| formula | symmetry | case | observed | method | remark | electron affinity [eV] |
|---|---|---|---|---|---|---|
| GaSb (gallium(III) antimonide) | - | (110) face, 8.6 Å thick layer | electron affinity = 4.06 eV (single crystal, (110) face, photoelectric threshold minus gap) | LAK | - | 3.87 |
| HgCd$_{2}$S$_{2}$Se | P3m1 | (11$\bar{2}$0) face, 8.5 Å thick layer | - | RPBE | - | 4.06 |
| ZrCdCSe | P3m1 | (11$\bar{2}$0) face, 4.0 Å thick layer | - | LDA | - | 3.01 |
| Hg2PBr | R3m | (11-20) surface, 8.7 Å film | - | PBE | - | 4.12 |
| VNbN$_{2}$ | P3m1 | (11$\bar{2}$0) face, 6.1 Å thick layer | - | PBEsol | - | 4.22 |
| anatase HfO2 | I41/amd | (110) surface, 5.6 Å film | HfO2 (phase not stated): electron affinity = 2.5 eV | HSE06@PBE | - | 2.44 |
| zinc-blende SiGe | - | (110) face, H-passivated thin film, t = 15.7 Å | - | PBEsol | - | 3.64 |
| CuPt-type Ga$_{2}$AsSb | - | (11$\bar{2}$0) face, 4.2 Å thick layer | - | PBE | - | 3.66 |
| GaIn$_{2}$As$_{2}$Sb | Imm2 | (010) face, 19.3 Å thick layer | - | PBEsol | - | 4.24 |
| ZnCdO$_{2}$ | R3m | (11$\bar{2}$0) face, 6.7 Å thick layer | - | PBE+D3(BJ) | - | 4.60 |
| GeMg$_{2}$Se$_{3}$ | P$\bar{3}$m1 | (11$\bar{2}$0) face, 3.9 Å thick layer | - | HSE06 | - | 3.34 |
| SnPtS2Se2 | C2/m | sheet, 1 layer | - | PBE+D3(BJ) | - | 4.69 |
| TaLaBa$_{2}$O$_{6}$ | C2/m | (010) face, 9.1 Å thick layer | - | HSE06@PBE | - | 2.58 |
| Al$_{2}$CaGe$_{2}$ | P$\bar{3}$m1 | (11$\bar{2}$0) face, 8.4 Å thick layer | - | revPBE+D3(BJ) | - | 3.39 |
| Sb$_{2}$AsClBr$_{2}$ | Pmn2$_{1}$ | 2D sheet, 2-layer | - | PBE+D3(BJ) | doubtful: the cells may differ in a second way, such as a distortion that only some of them made, so their differences needn't come from the stated change | 4.39 |
| cubic boron antimonide | - | (110) face, 7.5 Å thick layer | - | PBE | - | 4.54 |
| tetragonal silicon(IV) sulfide | - | (110) face, 8.0 Å thick layer | - | PBE+D3(BJ) | - | 4.43 |
| GaIn$_{2}$N$_{2}$As | P3m1 | (11$\bar{2}$0) face, 7.2 Å thick layer | - | PBE+D3(BJ) | - | 4.34 |
| Al$_{2}$O$_{3}$ (aluminum(III) oxide) | R3m | (11$\bar{2}$0) face, 7.5 Å thick layer | Al2O3 (phase not stated): electron affinity = 1 eV | r2SCAN | - | 2.96 |
| BeHg2Zn2Te5 | R3m | (11-20) surface, 8.8 Å film | - | PBE | - | 4.03 |
| Ge$_{2}$SSe | Pmc2$_{1}$ | 2D sheet, 1 ML | - | rev-vdW-DF2 | - | 3.48 |
| Sn7ZnO8 | Cm | sheet, 1 layer | - | PBE+D3(BJ) | doubtful | 2.62 |
| AlGaPAs | P3m1 | (11$\bar{2}$0) face, 3.9 Å thick layer | - | HSE06@PBE | - | 3.43 |
| PtK$_{2}$Si$_{2}$ | P$\bar{3}$m1 | (11$\bar{2}$0) face, 5.7 Å thick layer | - | PBEsol | - | 2.57 |
| NaSbSSe | R3m | (11$\bar{2}$0) face, 10.2 Å thick layer | - | PBE | - | 3.63 |
| MgNb$_{2}$O$_{6}$ (magnesium metaniobate) | P$\bar{4}$2$_{1}$m | (100) face, 4.8 Å thick layer | - | PBE | - | 4.20 |
| AlGaLa$_{2}$O$_{6}$ | R$\bar{3}$ | (11$\bar{2}$0) face, 8.1 Å thick layer | - | PBE+D3(BJ) | - | 2.86 |
| zinc-blende aluminium nitride | - | (110) face, 12.4 Å thick layer | AlN (phase not stated): electron affinity = 1.9 eV (clean surface, approximate) | r2SCAN+D3(BJ) | - | 2.59 |
| Li$_{2}$SiO$_{3}$ (dilithium metasilicate) | Cmc2$_{1}$ | (110) face, 4.6 Å thick layer | - | PBE+D3(BJ) | - | 2.42 |
| MoSSe | P6$_{3}$mc | 2D sheet, 2-layer | - | LDA | doubtful | 5.22 |
| MgCdS$_{2}$ | P3m1 | (11$\bar{2}$0) face, 8.2 Å thick layer | - | SCAN | - | 3.66 |
| IrSbTe | Pca21 | (100) surface, 12.8 Å film | - | LDA | - | 4.88 |